Simulation summary

Within scalar-relativistic r2SCAN, an isolated pair of neutral Zn and Br atoms (lowest electronic state found, the interaction energy over the bare nuclei's repulsion) (remark: not checked against measurements) is found to have a screening function χ at an internuclear separation of 1.2 Å of 0.00343, a screening function χ at an internuclear separation of 1.3 Å of 0.00234, a screening function χ at an internuclear separation of 1.4 Å of 0.00155, a screening function χ at an internuclear separation of 1.5 Å of 0.000973, a screening function χ at an internuclear separation of 1.6 Å of 0.000557 and a screening function χ at an internuclear separation of 1.8 Å of 4.78e-05. an isolated pair of neutral He and Ir atoms (lowest electronic state found, the interaction energy over the bare nuclei's repulsion) was studied in scalar-relativistic r2SCAN (remark: not checked against measurements), where its screening function χ at an internuclear separation of 0.1 Å equals 0.425, its screening function χ at an internuclear separation of 0.125 Å equals 0.363, its screening function χ at an internuclear separation of 0.15 Å equals 0.310, its screening function χ at an internuclear separation of 0.2 Å equals 0.229, its screening function χ at an internuclear separation of 0.25 Å equals 0.174 and its screening function χ at an internuclear separation of 0.3 Å equals 0.137. the Ca + Br system (two neutral atoms in free space) (pair potential normalized to the Coulomb repulsion of the bare nuclei, lowest electronic state obtained) was studied in scalar-relativistic r2SCAN (remark: not checked against measurements), where its screening function χ at an internuclear separation of 2 Å equals -0.000253 and its screening function χ at an internuclear separation of 2.2 Å equals -0.000715. the Pd–Pd pair (neutral atoms, isolated) (pair potential normalized to the Coulomb repulsion of the bare nuclei, lowest electronic state obtained) was studied in scalar-relativistic r2SCAN (remark: not checked against measurements), where its screening function χ at an internuclear separation of 2.4 Å equals -0.000118. Within scalar-relativistic r2SCAN, the K + Pb system (two neutral atoms in free space) (pair potential normalized to the Coulomb repulsion of the bare nuclei, lowest electronic state obtained) (remark: not checked against measurements) is found to have a screening function χ at an internuclear separation of 0.3 Å of 0.120, a screening function χ at an internuclear separation of 0.35 Å of 0.0942, a screening function χ at an internuclear separation of 0.4 Å of 0.0746, a screening function χ at an internuclear separation of 0.45 Å of 0.0596, a screening function χ at an internuclear separation of 0.5 Å of 0.0485 and a screening function χ at an internuclear separation of 0.6 Å of 0.0333. an isolated pair of neutral Ga and Hg atoms (lowest electronic state found, the interaction energy over the bare nuclei's repulsion) was studied in scalar-relativistic r2SCAN (remark: not checked against measurements), where its screening function χ at an internuclear separation of 1.4 Å equals 0.00134, its screening function χ at an internuclear separation of 1.5 Å equals 0.000921, its screening function χ at an internuclear separation of 1.6 Å equals 0.000627, its screening function χ at an internuclear separation of 1.8 Å equals 0.000278, its screening function χ at an internuclear separation of 2 Å equals 0.000107 and its screening function χ at an internuclear separation of 2.2 Å equals 2.52e-05. Within scalar-relativistic r2SCAN, the La + Ta system (two neutral atoms in free space) (pair potential normalized to the Coulomb repulsion of the bare nuclei, lowest electronic state obtained) (remark: not checked against measurements) is found to have a screening function χ at an internuclear separation of 0.9 Å of 0.00723 and a screening function χ at an internuclear separation of 1 Å of 0.00504. the Cu + Tc system (two neutral atoms in free space) (pair potential normalized to the Coulomb repulsion of the bare nuclei, lowest electronic state obtained) was studied in scalar-relativistic r2SCAN (remark: not checked against measurements; r2SCAN's free Tc atom has a configuration that isn't the lowest in CCSD(T)), where its screening function χ at an internuclear separation of 0.9 Å equals 0.00969, its screening function χ at an internuclear separation of 1 Å equals 0.00662, its screening function χ at an internuclear separation of 1.1 Å equals 0.00452, its screening function χ at an internuclear separation of 1.2 Å equals 0.00307, its screening function χ at an internuclear separation of 1.3 Å equals 0.00208 and its screening function χ at an internuclear separation of 1.4 Å equals 0.00139. Within scalar-relativistic r2SCAN, the Xe + La system (two neutral atoms in free space) (pair potential normalized to the Coulomb repulsion of the bare nuclei, lowest electronic state obtained) (remark: not checked against measurements) is found to have a screening function χ at an internuclear separation of 0.35 Å of 0.0848, a screening function χ at an internuclear separation of 0.4 Å of 0.0669, a screening function χ at an internuclear separation of 0.45 Å of 0.0538, a screening function χ at an internuclear separation of 0.5 Å of 0.0431, a screening function χ at an internuclear separation of 0.6 Å of 0.0283 and a screening function χ at an internuclear separation of 0.7 Å of 0.0201. the Pt–Pt pair (neutral atoms, isolated) (pair potential normalized to the Coulomb repulsion of the bare nuclei, lowest electronic state obtained) was studied in scalar-relativistic r2SCAN (remark: not checked against measurements), where its screening function χ at an internuclear separation of 1 Å equals 0.00375 and its screening function χ at an internuclear separation of 1.1 Å equals 0.00254. the S + Ge system (two neutral atoms in free space) (pair potential normalized to the Coulomb repulsion of the bare nuclei, lowest electronic state obtained) was studied in scalar-relativistic r2SCAN (remark: not checked against measurements), where its screening function χ at an internuclear separation of 0.5 Å equals 0.0686, its screening function χ at an internuclear separation of 0.6 Å equals 0.0455, its screening function χ at an internuclear separation of 0.7 Å equals 0.0301, its screening function χ at an internuclear separation of 0.8 Å equals 0.0207, its screening function χ at an internuclear separation of 0.9 Å equals 0.0147 and its screening function χ at an internuclear separation of 1 Å equals 0.0105. Within scalar-relativistic r2SCAN, an isolated pair of neutral Ge and Zr atoms (lowest electronic state found, the interaction energy over the bare nuclei's repulsion) (remark: not checked against measurements) is found to have a screening function χ at an internuclear separation of 0.3 Å of 0.133, a screening function χ at an internuclear separation of 0.35 Å of 0.105, a screening function χ at an internuclear separation of 0.4 Å of 0.0829, a screening function χ at an internuclear separation of 0.45 Å of 0.0666, a screening function χ at an internuclear separation of 0.5 Å of 0.0547 and a screening function χ at an internuclear separation of 0.6 Å of 0.0356. the Ba + Pb system (two neutral atoms in free space) (pair potential normalized to the Coulomb repulsion of the bare nuclei, lowest electronic state obtained) was studied in scalar-relativistic r2SCAN (remark: not checked against measurements; lacks spin-orbit coupling, which matters here), where its screening function χ at an internuclear separation of 1.2 Å equals 0.00308, its screening function χ at an internuclear separation of 1.3 Å equals 0.00227, its screening function χ at an internuclear separation of 1.4 Å equals 0.00169, its screening function χ at an internuclear separation of 1.5 Å equals 0.00127, its screening function χ at an internuclear separation of 1.6 Å equals 0.000943 and its screening function χ at an internuclear separation of 1.8 Å equals 0.000509. the Rh + Os system (two neutral atoms in free space) (pair potential normalized to the Coulomb repulsion of the bare nuclei, lowest electronic state obtained) was studied in scalar-relativistic r2SCAN (remark: not checked against measurements), where its screening function χ at an internuclear separation of 0.9 Å equals 0.00729 and its screening function χ at an internuclear separation of 1 Å equals 0.00483. Within scalar-relativistic r2SCAN, an isolated pair of neutral He and Be atoms (lowest electronic state found, the interaction energy over the bare nuclei's repulsion) (remark: not checked against measurements) is found to have a screening function χ at an internuclear separation of 0.05 Å of 0.782, a screening function χ at an internuclear separation of 0.07 Å of 0.713, a screening function χ at an internuclear separation of 0.1 Å of 0.629, a screening function χ at an internuclear separation of 0.125 Å of 0.573, a screening function χ at an internuclear separation of 0.15 Å of 0.526 and a screening function χ at an internuclear separation of 0.2 Å of 0.452. Within scalar-relativistic r2SCAN, the Ca + La system (two neutral atoms in free space) (pair potential normalized to the Coulomb repulsion of the bare nuclei, lowest electronic state obtained) (remark: not checked against measurements) is found to have a screening function χ at an internuclear separation of 0.6 Å of 0.0380, a screening function χ at an internuclear separation of 0.7 Å of 0.0263, a screening function χ at an internuclear separation of 0.8 Å of 0.0192 and a screening function χ at an internuclear separation of 0.9 Å of 0.0144. the Fe + Os system (two neutral atoms in free space) (pair potential normalized to the Coulomb repulsion of the bare nuclei, lowest electronic state obtained) was studied in scalar-relativistic r2SCAN (remark: not checked against measurements), where its screening function χ at an internuclear separation of 0.7 Å equals 0.0174, its screening function χ at an internuclear separation of 0.8 Å equals 0.0111 and its screening function χ at an internuclear separation of 0.9 Å equals 0.00713. the P + Y system (two neutral atoms in free space) (pair potential normalized to the Coulomb repulsion of the bare nuclei, lowest electronic state obtained) was studied in scalar-relativistic r2SCAN (remark: not checked against measurements), where its screening function χ at an internuclear separation of 1.1 Å equals 0.00994, its screening function χ at an internuclear separation of 1.2 Å equals 0.00699, its screening function χ at an internuclear separation of 1.3 Å equals 0.00490, its screening function χ at an internuclear separation of 1.4 Å equals 0.00343, its screening function χ at an internuclear separation of 1.5 Å equals 0.00226 and its screening function χ at an internuclear separation of 1.6 Å equals 0.00140. an isolated pair of neutral B and Hf atoms (lowest electronic state found, the interaction energy over the bare nuclei's repulsion) was studied in scalar-relativistic r2SCAN (remark: not checked against measurements; lacks spin-orbit coupling, which matters here), where its screening function χ at an internuclear separation of 1.3 Å equals 0.00192, its screening function χ at an internuclear separation of 1.4 Å equals 0.00106, its screening function χ at an internuclear separation of 1.5 Å equals 0.000423, its screening function χ at an internuclear separation of 1.6 Å equals -7.5e-05 and its screening function χ at an internuclear separation of 1.8 Å equals -0.000735. an isolated pair of neutral Mg and Hf atoms (lowest electronic state found, the interaction energy over the bare nuclei's repulsion) was studied in scalar-relativistic r2SCAN (remark: not checked against measurements; lacks spin-orbit coupling, which matters here), where its screening function χ at an internuclear separation of 2.6 Å equals -2.57e-05 and its screening function χ at an internuclear separation of 2.8 Å equals -8.22e-05. an isolated pair of neutral Si and Sc atoms (lowest electronic state found, the interaction energy over the bare nuclei's repulsion) was studied in scalar-relativistic r2SCAN (remark: not checked against measurements), where its screening function χ at an internuclear separation of 1 Å equals 0.0177, its screening function χ at an internuclear separation of 1.1 Å equals 0.0122, its screening function χ at an internuclear separation of 1.2 Å equals 0.00836, its screening function χ at an internuclear separation of 1.3 Å equals 0.00569, its screening function χ at an internuclear separation of 1.4 Å equals 0.00383 and its screening function χ at an internuclear separation of 1.5 Å equals 0.00251. Within scalar-relativistic r2SCAN, the Sn + Hg system (two neutral atoms in free space) (pair potential normalized to the Coulomb repulsion of the bare nuclei, lowest electronic state obtained) (remark: not checked against measurements) is found to have a screening function χ at an internuclear separation of 0.9 Å of 0.00823, a screening function χ at an internuclear separation of 1 Å of 0.00584, a screening function χ at an internuclear separation of 1.1 Å of 0.00419, a screening function χ at an internuclear separation of 1.2 Å of 0.00299, a screening function χ at an internuclear separation of 1.3 Å of 0.00211 and a screening function χ at an internuclear separation of 1.4 Å of 0.00147. an isolated pair of neutral O and In atoms (lowest electronic state found, the interaction energy over the bare nuclei's repulsion) was studied in scalar-relativistic r2SCAN (remark: not checked against measurements), where its screening function χ at an internuclear separation of 0.5 Å equals 0.0709, its screening function χ at an internuclear separation of 0.6 Å equals 0.0472, its screening function χ at an internuclear separation of 0.7 Å equals 0.0319, its screening function χ at an internuclear separation of 0.8 Å equals 0.0220, its screening function χ at an internuclear separation of 0.9 Å equals 0.0153 and its screening function χ at an internuclear separation of 1 Å equals 0.0106. an isolated pair of neutral Kr and Rb atoms (lowest electronic state found, the interaction energy over the bare nuclei's repulsion) was studied in scalar-relativistic r2SCAN (remark: not checked against measurements), where its screening function χ at an internuclear separation of 1.3 Å equals 0.00466, its screening function χ at an internuclear separation of 1.4 Å equals 0.00368, its screening function χ at an internuclear separation of 1.5 Å equals 0.00291, its screening function χ at an internuclear separation of 1.6 Å equals 0.00228, its screening function χ at an internuclear separation of 1.8 Å equals 0.00139 and its screening function χ at an internuclear separation of 2 Å equals 0.000830. an isolated pair of neutral He and Sb atoms (lowest electronic state found, the interaction energy over the bare nuclei's repulsion) was studied in scalar-relativistic r2SCAN (remark: not checked against measurements), where its screening function χ at an internuclear separation of 1.4 Å equals 0.00491, its screening function χ at an internuclear separation of 1.5 Å equals 0.00395, its screening function χ at an internuclear separation of 1.6 Å equals 0.00334, its screening function χ at an internuclear separation of 1.8 Å equals 0.00272, its screening function χ at an internuclear separation of 2 Å equals 0.00194 and its screening function χ at an internuclear separation of 2.2 Å equals 0.00124. Within scalar-relativistic r2SCAN, the Cr + Rh system (two neutral atoms in free space) (pair potential normalized to the Coulomb repulsion of the bare nuclei, lowest electronic state obtained) (remark: not checked against measurements) is found to have a screening function χ at an internuclear separation of 0.6 Å of 0.0380, a screening function χ at an internuclear separation of 0.7 Å of 0.0242, a screening function χ at an internuclear separation of 0.8 Å of 0.0156, a screening function χ at an internuclear separation of 0.9 Å of 0.0102, a screening function χ at an internuclear separation of 1 Å of 0.00676 and a screening function χ at an internuclear separation of 1.1 Å of 0.00441. Within scalar-relativistic r2SCAN, the Cr + Sr system (two neutral atoms in free space) (pair potential normalized to the Coulomb repulsion of the bare nuclei, lowest electronic state obtained) (remark: not checked against measurements) is found to have a screening function χ at an internuclear separation of 0.6 Å of 0.0398, a screening function χ at an internuclear separation of 0.7 Å of 0.0276, a screening function χ at an internuclear separation of 0.8 Å of 0.0189, a screening function χ at an internuclear separation of 0.9 Å of 0.0129, a screening function χ at an internuclear separation of 1 Å of 0.00907 and a screening function χ at an internuclear separation of 1.1 Å of 0.00636. Within scalar-relativistic r2SCAN, an isolated pair of neutral N and Ir atoms (lowest electronic state found, the interaction energy over the bare nuclei's repulsion) (remark: not checked against measurements) is found to have a screening function χ at an internuclear separation of 0.2 Å of 0.218, a screening function χ at an internuclear separation of 0.25 Å of 0.167, a screening function χ at an internuclear separation of 0.3 Å of 0.131, a screening function χ at an internuclear separation of 0.35 Å of 0.102, a screening function χ at an internuclear separation of 0.4 Å of 0.0806 and a screening function χ at an internuclear separation of 0.45 Å of 0.0645. Within scalar-relativistic r2SCAN, the Se + Ba system (two neutral atoms in free space) (pair potential normalized to the Coulomb repulsion of the bare nuclei, lowest electronic state obtained) (remark: not checked against measurements) is found to have a screening function χ at an internuclear separation of 0.7 Å of 0.0235, a screening function χ at an internuclear separation of 0.8 Å of 0.0162, a screening function χ at an internuclear separation of 0.9 Å of 0.0115, a screening function χ at an internuclear separation of 1 Å of 0.00840, a screening function χ at an internuclear separation of 1.1 Å of 0.00626 and a screening function χ at an internuclear separation of 1.2 Å of 0.00468. Within scalar-relativistic r2SCAN, an isolated pair of neutral Ni and Os atoms (lowest electronic state found, the interaction energy over the bare nuclei's repulsion) (remark: not checked against measurements) is found to have a screening function χ at an internuclear separation of 0.35 Å of 0.0862, a screening function χ at an internuclear separation of 0.4 Å of 0.0665, a screening function χ at an internuclear separation of 0.45 Å of 0.0522, a screening function χ at an internuclear separation of 0.5 Å of 0.0417, a screening function χ at an internuclear separation of 0.6 Å of 0.0266 and a screening function χ at an internuclear separation of 0.7 Å of 0.0167. an isolated pair of neutral Ru and Lu atoms (lowest electronic state found, the interaction energy over the bare nuclei's repulsion) was studied in scalar-relativistic r2SCAN (remark: not checked against measurements), where its screening function χ at an internuclear separation of 0.35 Å equals 0.0811, its screening function χ at an internuclear separation of 0.4 Å equals 0.0633, its screening function χ at an internuclear separation of 0.45 Å equals 0.0497, its screening function χ at an internuclear separation of 0.5 Å equals 0.0387, its screening function χ at an internuclear separation of 0.6 Å equals 0.0243 and its screening function χ at an internuclear separation of 0.7 Å equals 0.0160. an isolated pair of neutral Cs and Os atoms (lowest electronic state found, the interaction energy over the bare nuclei's repulsion) was studied in scalar-relativistic r2SCAN (remark: not checked against measurements), where its screening function χ at an internuclear separation of 0.9 Å equals 0.00778, its screening function χ at an internuclear separation of 1 Å equals 0.00547 and its screening function χ at an internuclear separation of 1.1 Å equals 0.00384.